Task: estimate the r2SCAN, with independent particles result for barium lanthanum oxide (Ba4LaO5) (I4/m).
Answer: extinction coefficient κ of the film at a wavelength of 365 nm 0.04 and film refractive index at 365 nm 1.97

Task: estimate the r2SCAN, with independent particles result for lanthanum copper silicide (LaCu3Si2) (C2/m).
Answer: extinction coefficient κ of the film at a wavelength of 365 nm 2.39 and film refractive index at 365 nm 2.33